Calculated properties

compound & space group & case & observed & theory & remark & result \\
\hline
GeSi13 & Cm, #8 & at 0.5 GPa & - & GFN1-xTB (tight binding) & - & volume 22.0 Å³/atom \\
ZnNi4Sc & F-43m, #216 & - & - & HSE & - & formation energy -0.33 eV/atom \\
TiCa4SiO8 & Cmmm, #65 & - & - & r2SCAN+rVV10 & doubtful: it includes the strain energy of another functional's geometry & formation energy -3.37 eV/atom \\
nickel monoaluminide (NiAl) & R-3m, #166 & - & NiAl (CsCl type, Pm-3m): formation enthalpy -28.3 kcal/mol, or -0.614 eV/atom (298 K) & SevenNet-0 (machine-learned potential) & - & formation energy -0.44 eV/atom \\
InRh2Nb2Sb & I-42d, #122 & - & - & HSE & - & lattice constant a 6.129 Å; lattice constant c 12.28 Å; density 9.043 g/cm³; mean distance to the nearest neighbour 2.640 Å \\
CoTiGe & P63/mmc, #194 & - & - & r²SCAN & - & bulk modulus 180 GPa \\
In4CsI5 & R-3m, #166 & - & - & r²SCAN & - & volume 45.5 Å³/atom \\
ZrAu3NaTe4 & Imm2, #44 & - & - & HSE & doubtful: it includes the strain energy of another functional's geometry & energy relative to the P-43m order 66.89 meV/atom \\
Sr2YRuO6 & C2/m & - & - & SevenNet-0 (machine-learned potential) & without LO-TO splitting & highest zone-center phonon frequency 715 cm-1 \\
C3H5N9 & P-1 & at 3 GPa & - & HSE06+D3(BJ) & - & calculated band gap 4.33 eV \\
PbSnSeTe & P2/m & - & - & vdW-DF2 & - & volume 36.0 Å³/atom \\
Ni2YB2 & Fddd, #70 & -1% uniaxial strain along [001] & - & HSE & - & volume 12.1 Å³/atom \\